aqueous cleavage of the Si-O bond of Si(OH)-O at a corner of the cube Si8O12, whose other corners bear H (a cluster model of SiO2) by water (helped by H3PO4), 3 additional explicit water molecules, 1 M etchant, direct pathway without an adduct, not the lowest path found / PBE0-D3(BJ)/SMD//B3LYP-D4 (remark: this method missed its lab check) / maximum Gibbs energy rise from the reactants or any minimum to a later transition state at 25 °C: 97.1 kJ mol⁻¹
bixbyite In2O3 in Ia-3, C on O's site next to F on O's site, charge -1, C1 symmetry, atom: the defect's F, with 4 In and 2 O as neighbours / DFT (r2SCAN) / Einstein frequency along the stiffest axis (all other atoms fixed): 376 cm^-1 / Einstein-oscillator wavenumber ν̃_E for one atom vibrating along its second-stiffest axis in an otherwise rigid lattice: 289 cm^-1 / lowest vibrational wavenumber from the single-atom partial Hessian (all other atoms frozen): 211 cm^-1